Calculated properties

At the r²SCAN level, the (100) surface of PbPtS in P213 shows a surface energy of 0.72 J/m².
According to r²SCAN, C16 Zr₂Ni(111) (non-spin-polarized) has a surface energy of 1.97 J/m².
According to r²SCAN, Fe₄Ir(121) in I4/m has a work function of 4.91 eV.
According to an optimally tuned hybrid (PBE-based), Zn₂VN₃ in Cmc2₁ has a tuned share of exact exchange at short range of 14.6 % and a spread of the Wannier function that it's tuned on of 1.72 Å².
According to rev-vdW-DF2, BiGa₇Se₂₀ in Cm has a density of 5.22 g/cm³ and an energy above competing phases of 49 meV/atom.
At the r2SCAN+rVV10 level, NbF₄ in I4/mmm shows a formation energy of -3.25 eV per atom.
At the the study of doping limits (r2SCAN+rVV10, against HSE06's band edges) level, CuIn₅Te₈ in C2 shows a n-type doping limit below the conduction-band bottom of 0.034 eV and a p-type doping limit above the valence-band top of 0.15 eV.
According to r²SCAN, ErSbO₄ in P1̄ (remark: 4f moments left out) has a net magnetic moment of 0.00 μB per atom.
According to r²SCAN, Zr2ReFe3 in R-3m has a bulk modulus of 159 GPa.
According to r²SCAN, Rb₂ZnGeTe₄(110) in I4̄2m has a surface energy of 0.18 J/m².
According to the study of a defect (r2SCAN, against HSE06's band edges), an Oᵢ center in GaAl₃O₆ in P1̄ has a defect's formation energy in mid-gap, under the growth that favours it of 3.44 eV and an interstitial's formation energy in mid-gap, from its element of 2.34 eV.
At the r2SCAN+rVV10 level, BiZr₂NbO₈ in P1̄ shows a shear modulus of 69 GPa and a Young's modulus of 179 GPa.